Computed values

Formula	Symmetry	Case	Theory	Mean atomic volume [Å³ per atom]
Li₂GeIrO₆	R3, rhombohedral	-	r2SCAN meta-GGA	9.3
YGa3Ge	P21/m	no spin	r2SCAN meta-GGA	20.2
HfCu₂O₅	Imm2, orthorhombic	-	r2SCAN meta-GGA	12.9
NbCoC	P4/mmm	-	r2SCAN meta-GGA	11.9
Na2Se2O7	Fdd2	-	HSE06 hybrid DFT	14.9
ordered Cd₀.₂Zn₀.₈O	Cmc2₁, orthorhombic	-	r2SCAN meta-GGA	12.2
Ru₂CaO₅	Pnma, orthorhombic	-	r2SCAN meta-GGA	11.2
NiFeAs	P4/nmm, tetragonal	-	DFT (PBEsol)	12.2